DFT (PBEsol) predicts that NaLaIn2Cl6 (R3, rhombohedral) (remark: doubtful) has a direction-averaged hole mass m_h (harmonic mean) of 4.277 m_e.

PET-OMAD-S (machine-learned potential) predicts that Ca4AsTe2Cl (I4/mmm, tetragonal) has an elastic tensor component C44 of 16.82 GPa, a Poisson's ratio (Hill) of 0.246, a polycrystalline longitudinal sound velocity of 4.229 km/s, a transverse acoustic velocity v_T in polycrystalline form of 2.454 km/s and a Debye temperature from elastic wave velocities of 264.8 K.

r2SCAN meta-GGA predicts that ordered MgS0.5Se0.5 (R-3m, rhombohedral) has a wavenumber of the lowest-lying optical phonon at the Brillouin zone centre (negative if imaginary) of 137.8 1/cm, a κ_l,avg (300 K) of 5.510 W/mK, a phonon thermal conductivity along the c-axis at 300 K of 5.506 W/mK and an average lattice thermal conductivity of the isotopically pure crystal at 300 K of 5.672 W/mK.

DFT (PBEsol) predicts that MgCd2BeS4 (Pm, monoclinic) (remark: without LO-TO splitting) has a maximum zone-center phonon frequency (no LO-TO splitting) of 528 1/cm.

r2SCAN meta-GGA gives CsCdSb (P4/nmm, tetragonal) (in the CsCdAs lattice) a wavenumber of the lowest-lying optical phonon at the Brillouin zone centre (negative if imaginary) of 33.38 1/cm.

DFT-LDA gives LaN2 (I4/mmm, tetragonal) a V/N of 14 Å³/atom.

r2SCAN meta-GGA gives ordered CdS0.75Te0.25 (Pmn21, orthorhombic) a density ρ of 5.067 g/cm3, a ⟨d_NN⟩ of 2.582 Å, a unit-cell parameter a of 8.552 Å, a b-axis lattice constant of 7.402 Å, a c of 6.973 Å and an average distance d_avg from Cd to the 4 nearest atoms of 2.622 Å.

optB86b-vdW predicts that MnOsSi4 (P4/mmm, tetragonal) has a V/N of 14 Å³/atom.

r²SCAN+SOC gives Ba2ScO3 (Immm, orthorhombic) (under uniaxial strain of +0.75% in the [001] direction) a N(E) within ~0.2 eV of E_F of 0.121 states/eV per atom, a ΔE vs. the undeformed cell of 0.414 meV/atom and a uniaxial stress (+ tensile, − compressive) of 0.945 GPa.

HSE06 hybrid DFT predicts that BaSrBi2O2Se3 (Cm, monoclinic) has an average distance d_avg from Sr to the 3 nearest atoms of 2.477 Å and an average distance d_avg from Ba to the 3 nearest atoms of 2.613 Å.

r2SCAN meta-GGA gives Hg2Mg4S3Se3 (P3m1, trigonal) a V/N of 26 Å³/atom.

DD-RSH-CAM predicts that Mg2SiO4 (P-3m1, trigonal) has a calculated band gap E_g of 9.2 eV. When Mg2SiO4 (forsterite, Pnma) is measured, the band gap is 8.7 eV (300 K, normal-incidence specular reflectance).